{"compound": "TaO2", "space_group": "I41/a", "system": "(110) surface, 3.4 Å film", "method": "DFT-r2SCAN", "electronic density of states near the Fermi level (within about 0.2 eV) [states/eV per atom]": 0.457}
{"compound": "TiFePt2", "space_group": "I4/mmm", "system": "(100) surface, 5.8 Å film", "method": "DFT-PBEsol", "remark": "doubtful", "electronic density of states near the Fermi level (within about 0.2 eV) [states/eV per atom]": 0.904, "spin polarization around the Fermi energy [%]": -28.51, "largest local spin magnetic moment μ_spin [μ_B]": 3.013}
{"compound": "Pd6CuGa5(001) surface", "space_group": "P2/m", "system": "slab thickness = 6.1 Å", "method": "DFT-PBEsol", "electronic density of states near the Fermi level (within about 0.2 eV) [states/eV per atom]": 0.487}
{"compound": "Sc4PtNi2Au(10-10) surface", "space_group": "R-3m", "system": "slab thickness = 5.3 Å", "method": "r2SCAN+rVV10", "electronic density of states near the Fermi level (within about 0.2 eV) [states/eV per atom]": 0.760}
{"compound": "Ag4Al5", "space_group": "I4/mmm", "method": "DFT-PBEsol", "electronic density of states near the Fermi level (within about 0.2 eV) [states/eV per atom]": 0.352}
{"compound": "Nb2RhAu2(010) surface", "space_group": "Immm", "system": "slab thickness = 8.0 Å", "method": "DFT-PBEsol", "electronic density of states near the Fermi level (within about 0.2 eV) [states/eV per atom]": 0.930}
{"compound": "Ru3Ir2NiAl2", "system": "(110) film, about 8 Å thick, orientation given in the ordered crystal's axes, with copper in place of the outermost aluminum", "method": "DFT-r2SCAN", "electronic density of states near the Fermi level (within about 0.2 eV) [states/eV per atom]": 0.978}
{"compound": "Ti3GaC", "space_group": "P4/mbm", "method": "DFT-HSE06", "electronic density of states near the Fermi level (within about 0.2 eV) [states/eV per atom]": 0.423}
{"compound": "NiAlP(110) surface", "space_group": "F-43m", "system": "slab thickness = 7.7 Å", "method": "DFT-PBEsol", "electronic density of states near the Fermi level (within about 0.2 eV) [states/eV per atom]": 0.228}
{"compound": "MgHf2Pt4Zn", "space_group": "R-3m", "system": "(10-10) surface, 6.5 Å film", "method": "HISS", "electronic density of states near the Fermi level (within about 0.2 eV) [states/eV per atom]": 0.338}
{"compound": "ScPtNiSn", "space_group": "F-43m", "system": "(110) surface, 9.0 Å film", "method": "r2SCAN+rVV10", "electronic density of states near the Fermi level (within about 0.2 eV) [states/eV per atom]": 0.624}
{"compound": "VWCr2", "space_group": "Fm-3m", "method": "DFT-r2SCAN", "electronic density of states near the Fermi level (within about 0.2 eV) [states/eV per atom]": 0.544, "avg. Fermi velocity vF [10⁵ m/s]": 5.171}